| Crystal | Theory | Remark | Result |
|---|---|---|---|
| Li(100) [Im-3m] on a Gd₂BiO₂(101) [I4/mmm] substrate, lattice match 4 | r2SCAN+rVV10 | - | work of separation 1.60 J/m²; shortest distance across 1.81 Å; contact potential -0.658 eV |
| YGe(111) [Cmcm] on an YSi(111) [Cmcm] substrate | r2SCAN+rVV10 | - | work of separation 2.52 J/m²; shortest distance across 2.56 Å; contact potential 0.0800 eV |
| Fm-3m Al(111) on I4/mcm CuAl2(110) | r2SCAN+rVV10 | - | work of separation 2.02 J/m²; shortest distance across 2.67 Å; contact potential -0.375 eV |
| Sr(0001) [P6₃/mmc] on a Cu(100) [Fm-3m] substrate, lattice match 4 | r2SCAN+rVV10 | - | work of separation 1.89 J/m²; shortest distance across 2.78 Å; contact potential -1.82 eV |
| Cu₂CdGeTe₄(001) [I-42m] on a Na₃As(0001) [P6₃/mmc] substrate | r2SCAN+rVV10 | - | work of separation 0.837 J/m²; shortest distance across 2.29 Å; interface dipole 1.88 eV |
| ScB₂(10-11) [P6/mmm] on a TiN(100) [Fm-3m] substrate | r2SCAN+rVV10 | - | work of separation 2.20 J/m²; shortest distance across 1.54 Å; contact potential 0.971 eV |
| BaSrTi₂O₆(100) [I4mm] [perovskite (110)] on a Si₃N₄(10-10) [P31c] substrate | r2SCAN+rVV10 | - | work of separation 2.81 J/m²; shortest distance across 1.62 Å; interface dipole -3.13 eV |
| I4/mcm Ir3Si(101) on P63/mmc NbSe2(0001) | r2SCAN+rVV10 | - | work of separation 1.63 J/m²; shortest distance across 2.42 Å; contact potential -0.603 eV |
| MnTe(0001) [P6₃/mmc] on a ZnSe(111)A [F-43m] substrate | r2SCAN+rVV10 | - | work of separation 1.24 J/m²; shortest distance across 2.55 Å; interface dipole 0.801 eV |
| GdGaO₃(110) [Pnma] on a ScNbO₄(010) [P2/c] substrate, lattice match 2 | r2SCAN+rVV10 | - | work of separation 1.74 J/m²; shortest distance across 2.06 Å; interface dipole -0.0847 eV |
| Fmmm Rb2P3(001) on P21/c TaON(11-1) | r2SCAN+rVV10 | - | work of separation 0.388 J/m²; shortest distance across 2.92 Å; interface dipole -2.97 eV |
| Ni₂Si(001) [Pnma] on a SrHBr(001) [P4/nmm] substrate | r2SCAN+rVV10 | this method failed a lab check: work of separation | work of separation 0.485 J/m² |
| Ag₂BaGeS₄(100) [I-42m] on a BeTe(111)B [F-43m] substrate | r2SCAN+rVV10 | - | work of separation 0.614 J/m²; shortest distance across 1.98 Å; interface dipole -0.771 eV |
| Pnna BiTaO4(010) on I-42d AgInSe2(101) | r2SCAN+rVV10 | - | work of separation 0.413 J/m²; shortest distance across 2.24 Å; interface dipole -1.28 eV |
| Cu(110) [Fm-3m] on a Li₃N(10-10) [P6/mmm] substrate | r2SCAN+rVV10 | this method failed a lab check: work of separation | work of separation 1.66 J/m² |
| AgGaTe₂(101) [I-42d] on a CaSnF₆(01-12) [R-3] substrate | r2SCAN+rVV10 | - | work of separation 0.311 J/m²; shortest distance across 2.05 Å; interface dipole -0.493 eV |
| Ti₂GaC(0001) [P6₃/mmc] on a Cr(110) [Im-3m] substrate, lattice match 2 | r2SCAN+rVV10 | - | work of separation 4.77 J/m²; shortest distance across 2.65 Å |
| Bi₂Al₄O₉(010) [Pbam] on a CuInS₂(110) [I-42d] substrate | r2SCAN+rVV10 | - | work of separation 0.412 J/m²; shortest distance across 2.12 Å; interface dipole -1.59 eV |
| Bi₂Te₂Se(0001) [R-3m] on a Si₃N₄(10-10) [P6₃/m] substrate | r2SCAN+rVV10 | - | work of separation 0.646 J/m²; shortest distance across 2.22 Å; interface dipole -0.691 eV |
| Cu(100) [Fm-3m] on a Ba₂NF(10-14) [R-3m] substrate | r2SCAN+rVV10 | this method failed a lab check: work of separation | work of separation 1.22 J/m² |
| I-42d AgAlTe2(101) on P63/mmc MnTe(11-20) | r2SCAN+rVV10 | - | work of separation 0.472 J/m²; shortest distance across 2.83 Å; interface dipole -0.0878 eV |
| FeSe₂(101) [Pnnm] on an InGaP₂(100) [P-4m2] [zincblende (110)] substrate | r2SCAN+rVV10 | - | work of separation 0.850 J/m²; shortest distance across 2.32 Å; interface dipole -0.192 eV |
| Cs₂HgO₂(001) [I4/mmm] on a ScN(100) [Fm-3m] substrate | r2SCAN+rVV10 | - | work of separation 0.379 J/m²; shortest distance across 2.43 Å; interface dipole -3.27 eV |
| LuNiSb(110) [F-43m] on a CuGaS₂(110) [I-42d] substrate | r2SCAN+rVV10 | - | work of separation 1.44 J/m²; shortest distance across 2.26 Å; interface dipole -1.19 eV |